Calculated properties

Calculations on monoclinic ZrO₂, space group P21/c (+1% biaxial strain relative to the polar phase's (101) plane, lowest-energy orientation for this phase) with DFT (PBEsol) (remark: not checked against measurements) yield a ⟨ε^S⟩, static relative permittivity of 24.0, a static permittivity normal to the film (at fixed strain, with its long axis in the film's plane and its twofold axis at about 45° to the film's normal) of 24.6, an ε∞ (mean) of 5.50, a minimum principal static dielectric constant (clamped, constant strain) of 19.9, a middle principal static relative permittivity at fixed strain of 24.5 and a largest principal static εr at constant strain of 27.4.
Calculations on polar orthorhombic (Pca21) Hf₀.₅Zr₀.₅O₂ with Sr on 3.12% of the cation sites and compensating vacancies on 1.56% of the O sites ((001) film, εxx = εyy = +2%, single SQS cell (Zr₁₆Hf₁₅SrO₆₃)) with DFT (PBEsol) (remark: not checked against measurements) yield a ⟨ε^S⟩, static relative permittivity of 27.2, a static relative permittivity εr along the film normal at constant strain of 27.9, an ε∞ (mean) of 5.26, a long-axis (a) static dielectric constant, strain-clamped of 23.1, a static dielectric constant along b at fixed strain of 30.7 and a static relative permittivity εr along the polar c-axis at constant strain of 27.9.
Calculations on Si-doped m-ZrO₂ (P21/c), 6.25 cat% Si (epitaxially strained to the (111) plane of the polar phase at +3% biaxial strain, in its own lowest-energy orientation, single Zr₃₀Si₂O₆₄ SQS) with DFT-LDA (remark: not checked against measurements) yield a ⟨ε^S⟩, static relative permittivity of 20.8, an ε⊥ at constant strain (long axis ≈55°, twofold axis ≈55° to the film normal, normal within the obtuse monoclinic angle) of 20.6, an ε∞ (mean) of 5.33, a minimum principal static dielectric constant (clamped, constant strain) of 16.9, a middle principal static relative permittivity at fixed strain of 22.0 and a largest principal static εr at constant strain of 23.3.
Calculations on polar orthorhombic (Pca21) HfO₂ with Mg on 3.12% of the cation sites and compensating vacancies on 1.56% of the O sites ((111) film, εxx = εyy = +2%, single SQS cell (Hf₃₁MgO₆₃)) with DFT-LDA (remark: not checked against measurements) yield a ⟨ε^S⟩, static relative permittivity of 23.2, a static relative permittivity εr along the film normal at constant strain of 22.2, an ε∞ (mean) of 5.07, a long-axis (a) static dielectric constant, strain-clamped of 20.1, a static dielectric constant along b at fixed strain of 25.4 and a static relative permittivity εr along the polar c-axis at constant strain of 24.0.